{"compound": "polar orthorhombic HfO2 (space group Pca2_1) with 3.12% of the cations replaced by Sr and 6.25% by Nb", "system": "fully relaxed, single Hf29Nb2SrO64 SQS", "method": "r2SCAN+rVV10", "mean Z* of Nb [e]": 6.17, "mean Z* of Hf [e]": 5.23, "mean Z* of Sr [e]": 2.64, "mean Z* of O [e]": -2.60}